When the gas-phase dissociation Sn(OH)(dmap) → Sn(dmap) + OH (dmap: 1-dimethylamino-2-propoxo) is calculated with PBE0-D3(BJ)//ωB97X-D3(BJ) (remark: not checked against measurements), the bond dissociation energy at 0 K is 3.98 eV.

We ran r²SCAN-D4//ωB97X-D3(BJ) on the gas-phase dissociation AlF3(NCMe) → AlF3 + MeCN (NCMe: acetonitrile) (remark: not checked against measurements) and found that its bond dissociation energy at 0 K is 1.40 eV.

When the gas-phase dissociation disilazane → SiH3NHSiH2 + H is calculated with r²SCAN-D4//ωB97X-D3(BJ) (remark: not checked against measurements), the bond dissociation energy at 0 K is 3.66 eV.

When the vapor-phase elimination of atomic H from MoH2F2 to give MoHF2 is calculated with r²SCAN-D4//ωB97X-D3(BJ) (remark: not checked against measurements; a ground state's spin is unsure), the bond dissociation energy at 0 K is 2.65 eV.

When the gas-phase dissociation Ru(MeCp)(dmpd) → Ru(MeCp) + dmpd (dmpd: 2,4-dimethylpentadienyl) is calculated with B2GP-PLYP-D3(BJ)//ωB97X-D3(BJ) (remark: not checked against measurements; spin-contaminated), the bond dissociation energy at 0 K is 5.69 eV.

When the reaction Rh(CO)(PF3)(g) → Rh(PF3)(g) + CO(g) is calculated with CCSD(T)//ωB97X-D3(BJ) (remark: not checked against measurements; some of this molecule's thresholds have a large triples correction), the bond dissociation energy at 0 K is 1.47 eV.

When the gas-phase dissociation Nb(NtBu)(OH) → Nb(NtBu) + OH is calculated with r²SCAN-D4//ωB97X-D3(BJ) (remark: not checked against measurements; a ground state's spin is unsure), the bond dissociation energy at 0 K is 4.74 eV.

When the gas-phase dissociation TaEtCl3 → TaCl3 + C2H5 is calculated with B2GP-PLYP-D3(BJ)//ωB97X-D3(BJ) (remark: not checked against measurements; a ground state's spin is unsure), the bond dissociation energy at 0 K is 2.75 eV.